{"formula": "ordered Mg₀.₆Zn₀.₄O", "sg": "C2/m, monoclinic", "case": "neutral O vacancy defect (v_O) (next to 3 Mg and 3 Zn), 30-atom cell, chemical potentials of the pure elements", "xc": "DFT (r2SCAN)", "remark": "doubtful: it includes the strain energy of another functional's geometry", "formation enthalpy [eV]": 5.62}
{"formula": "Tl₃SbS₃", "sg": "R3m, rhombohedral", "case": "neutral S self-interstitial (Sᵢ), 28-atom cell, chemical potentials of the pure elements", "xc": "DFT (r2SCAN)", "remark": "doubtful: it includes the strain energy of another functional's geometry", "formation enthalpy [eV]": 0.89}
{"formula": "kochkarite (PbBi₄Te₇)", "sg": "P3̄m1, trigonal", "case": "neutral Te vacancy defect (v_Te) (site 3 of 4), 36-atom cell, chemical potentials of the pure elements", "xc": "DFT (LDA)", "remark": "doubtful: it includes the strain energy of another functional's geometry", "formation enthalpy [eV]": 1.92}
{"formula": "Ti8N5", "sg": "P-4m2", "case": "neutral C interstitial, 26-atom cell, Ti-rich", "xc": "DFT (r2SCAN)", "formation enthalpy [eV]": -1.96}